Simulation summary

Ga2GeTe (#122)
functional: G0W0@r2SCAN (with r2SCAN's spin-orbit coupling added)
calculated minimum direct band gap (G0W0+SOC): 0.90 eV
calculated difference between the direct and fundamental band gaps (G0W0+SOC): 0.00 eV

SnZn2GeP4 (#82)
functional: G0W0@r2SCAN (with r2SCAN's spin-orbit coupling added)
calculated minimum direct band gap (G0W0+SOC): 1.98 eV
calculated difference between the direct and fundamental band gaps (G0W0+SOC): 0.07 eV

ordered MgSe0.75S0.25 (#160)
functional: G0W0@r2SCAN (with r2SCAN's spin-orbit coupling added)
calculated minimum direct band gap (G0W0+SOC): 4.58 eV
calculated difference between the direct and fundamental band gaps (G0W0+SOC): 0.00 eV

Nb2As4O11 (#2)
functional: G0W0@r2SCAN (with r2SCAN's spin-orbit coupling added)
calculated minimum direct band gap (G0W0+SOC): 4.67 eV
calculated difference between the direct and fundamental band gaps (G0W0+SOC): 0.00 eV

BiTeO3I (#14)
functional: G0W0@r2SCAN (with r2SCAN's spin-orbit coupling added)
calculated minimum direct band gap (G0W0+SOC): 3.56 eV
calculated difference between the direct and fundamental band gaps (G0W0+SOC): 0.04 eV

ordered Ga0.75Al0.25N (#31)
functional: G0W0@r2SCAN (with r2SCAN's spin-orbit coupling added)
calculated minimum direct band gap (G0W0+SOC): 4.19 eV
calculated difference between the direct and fundamental band gaps (G0W0+SOC): 0.00 eV

HgZnSeS (R3m)
functional: G0W0@r2SCAN (with r2SCAN's spin-orbit coupling added)
calculated minimum direct band gap (G0W0+SOC): 1.23 eV
calculated difference between the direct and fundamental band gaps (G0W0+SOC): 0.00 eV

InAgGeSe4 (#82)
functional: G0W0@r2SCAN (with r2SCAN's spin-orbit coupling added)
calculated minimum direct band gap (G0W0+SOC): 1.93 eV
calculated difference between the direct and fundamental band gaps (G0W0+SOC): 0.00 eV

Si(CN2)2 (Pn-3m)
functional: G0W0@r2SCAN
calculated minimum direct band gap (G0W0+SOC): 7.00 eV
calculated difference between the direct and fundamental band gaps (G0W0+SOC): 0.00 eV

zircon VLuO4
functional: G0W0@r2SCAN (with r2SCAN's spin-orbit coupling added)
calculated minimum direct band gap (G0W0+SOC): 5.28 eV
calculated difference between the direct and fundamental band gaps (G0W0+SOC): 0.00 eV

GaMg2AgSe4 (#121)
functional: G0W0@r2SCAN (with r2SCAN's spin-orbit coupling added)
calculated minimum direct band gap (G0W0+SOC): 2.89 eV
calculated difference between the direct and fundamental band gaps (G0W0+SOC): 0.00 eV

SnMg3Cs2P4 (#8)
functional: G0W0@r2SCAN (with r2SCAN's spin-orbit coupling added)
calculated minimum direct band gap (G0W0+SOC): 1.10 eV
calculated difference between the direct and fundamental band gaps (G0W0+SOC): 0.00 eV